Computed values

At the PBE level, Ga3S3Br2Cl (P21) shows a mass density of 2.55 g/cm³, an E_hull (compound itself excluded from the hull) of -2 meV/atom and a cohesive energy of the solid of 3.19 eV per atom.

At the r2SCAN level, NiCuF4 (P-421m) shows a max. AM spin splitting of 0.12 eV, an average AM spin splitting of 0.031 eV and an E(lowest non-altermagnetic order) − E(lowest altermagnetic order) of 0.1 meV per magnetic atom.